{"compound": "Mo8P5 on AlN(10-10)", "method": "DFT (r2SCAN)", "γ_int [J/m^2]": 2.20}
{"compound": "silicon(111) contacted by ditantalum silicide, with interfacial Li", "method": "DFT (r2SCAN)", "γ_int [J/m^2]": 1.20}
{"compound": "aluminum arsenide (001) contacted by gadolinium diboride", "method": "DFT (r2SCAN)", "γ_int [J/m^2]": 0.17}
{"compound": "3C-SiC(110) contacted by tungsten diboride", "method": "DFT (r2SCAN)", "γ_int [J/m^2]": 3.23}
{"compound": "aluminum nitride (0001) contacted by ScGa", "method": "DFT (r2SCAN)", "γ_int [J/m^2]": 1.50}
{"compound": "germanium(110) contacted by erbium arsenide", "method": "DFT (r2SCAN)", "γ_int [J/m^2]": 0.88}
{"compound": "β-Ga2O3(001) contacted by ZrIr2", "method": "DFT (r2SCAN)", "γ_int [J/m^2]": -0.23}
{"compound": "aluminum nitride (0001) contacted by AuGa", "method": "DFT (r2SCAN)", "γ_int [J/m^2]": 1.71}
{"compound": "Ni5Ga3 on Ga2AsP(001)", "method": "DFT (r2SCAN)", "γ_int [J/m^2]": 0.53}
{"compound": "silicon(111) contacted by Er3Si5, with interfacial N", "method": "DFT (r2SCAN)", "γ_int [J/m^2]": -0.25}
{"compound": "C49-TiSi2 on N-terminated diamond(001)", "method": "DFT (r2SCAN)", "γ_int [J/m^2]": 2.17}
{"compound": "α-Ga2O3(0001) contacted by ScNi5", "method": "DFT (r2SCAN)", "γ_int [J/m^2]": -1.65}